cation-codoped polar orthorhombic HfO₂ containing Sc (12.5% of cation sites) and Nb (12.5% of cation sites), stress-free, one quasi-random Hf24Sc4Nb4O64 cell, lowest unconstrained path found for polarization reversal in 32 formula units
functional: LDA
remark: not checked against measurements
polarization reversal barrier: 51.4 meV per formula unit

substitutional Ru on Sc sites at the Σ5 (210)[001] STGB in L1₂ Al₃Sc, 0.89 solute atoms per nm²
functional: RPBE
remark: not checked against measurements
most-stable-site segregation energy, bulk Al₃Sc same-site reference, negative when bound: -0.62 eV

bare (110) face of NiAl, intact adsorbed Si2H6, coverage 1.08 per nm²
functional: r2SCAN on r2SCAN+rVV10 geometries
remark: partly dissociated, with a bond stretched by over 18%
electron work function (EWF) with adsorbate: 4.61 eV

the gas-phase dissociative electron attachment e⁻ + TiMeCl → TiCl + CH3⁻
functional: ωB97M-V//ωB97X-D3(BJ)
remark: not checked against measurements
thermodynamic threshold (T = 0 K): 2.70 eV

amorphous HfO₂ surface with an OH density of 6.7 nm⁻², reaction Hf(NMe2)4 → HfC8H24N4(H)* (in which the surface's O-H bond parts, with what it took from the surface in brackets; Hf(NMe2)4 = tetrakis(dimethylamido)hafnium) at a full inhibitor layer of benzenethiol (bound by PhSH + OH* → C6H5S* + H2O; 4.2 per nm²), less one molecule per cell,, 1.19 nm² cell
functional: HSE06-D3(BJ)//r2SCAN+rVV10
remark: not checked against measurements; one patch of a glass that a learned potential made
final-state energy with products adsorbed, relative to reactants at infinite separation: -1.66 eV

4H-SiC in P6₃mc, antisite C on the Si sublattice neighboring a substitutional Sc impurity at the Si site, 4H polytype, charge 0, Cs symmetry, local vibrational mode: the 4th highest of 4, mostly of atoms other than the defect's C, in a phonon gap
functional: r2SCAN
remark: its lab check passed, but had no case like this
¹²C→¹³C isotope shift of the harmonic frequency for the defect's C atom: -2.0 1/cm
harmonic isotopic shift Δν relative to ¹²C on ¹³C labeling of a single site 1.42 Å from the C of the defect: -11.8 1/cm

WSi₂, [11̄0]-oriented step edge on the (110) face, C11b structure, unreconstructed, one layer high, from the vicinal (1 1 -1) surface with terraces 7.8 Å wide, third lowest-energy edge termination in PBEsol at midway chemical potentials, whose least coordinated atom is W with 5 neighbours, with 1 fewer Si atom per period than the crystal and its terraces would have, for the Si atom with 9 neighbours within 3.13 Å
functional: PBEsol
displacement Δz from the ideal bulk site along the outward normal of the vicinal surface: 0.12 angstrom
average bond length change relative to bulk: 0.8 %

(2×1)-reconstructed Si(100) with each dimer capped by one OH and one H (OH groups all on the same side of the row), inhibitor layer of (dimethylamino)trimethylsilane (bound by SiMe3(NMe2) + H* → SiC3H9* + C2H7N), 1.18 nm² cell
functional: r2SCAN+rVV10
remark: this method missed its lab check on layers' densities and losses
reaction energy per added molecule from 0 to 0.8 per nm²: -0.95 eV
reaction energy per added molecule from 0.8 to 1.7 per nm²: -1.02 eV
reaction energy per added molecule from 1.7 to 2.5 per nm²: -0.76 eV
reaction energy per added molecule from 2.5 to 3.4 per nm²: -0.82 eV